Calculated properties

With binary-encounter-Bethe (BEB) theory on G0W0 levels//ωB97X-D3(BJ), we obtain for gaseous SiFI3 (name: fluorotriiodosilane) (remark: not checked against measurements) a total electron-impact ionization cross section at 70 eV of 19.3 Å², a total electron-impact ionization cross section at 100 eV of 17.9 Å², a total electron-impact ionization cross section at 200 eV of 13.3 Å², a total electron-impact ionization cross section at 500 eV of 7.43 Å² and a total electron-impact ionization cross section at 1000 eV of 4.42 Å².
Calculations on gaseous TaCl4(dmp) (name: tetrachloro(3-dimethylaminopropyl)tantalum) with binary-encounter-Bethe (BEB) theory on G0W0 levels//ωB97X-D3(BJ) (remark: not checked against measurements) yield a total electron-impact ionization cross section at 70 eV of 35.4 Å², a total electron-impact ionization cross section at 100 eV of 34.1 Å², a total electron-impact ionization cross section at 200 eV of 26.5 Å², a total electron-impact ionization cross section at 500 eV of 15.3 Å² and a total electron-impact ionization cross section at 1000 eV of 9.23 Å².